Simulation summary

1. K2PtAs2 (Cmcm): HSE06 with spin-orbit coupling calculated band gap 0.96 eV
2. Bi$_2$I$_3$LaTe$_3$ (P31m, no. 157): HSE06+D3 calculated band gap 2.39 eV